Simulation summary

Calculations on GaAlCl6 in Cm with r2SCAN+D4 yield a formation energy of -1.56 eV per atom.
With r²SCAN, we obtain for RhO(OH) in Pmn2_1 a formation energy of -1.02 eV per atom.
As measured, Mg(ClO4)2·2H2O (C2/m) has a formation enthalpy of -291.3 kcal/mol for Mg(ClO4)2(H2O)2 (298 K). With r2SCAN+rVV10, we obtain for Mg(ClO4)2·2H2O in C2/m a formation energy of -0.79 eV per atom.
With r²SCAN, we obtain for Sr2CrWO6 double perovskite in I4/m a formation energy of -2.82 eV per atom.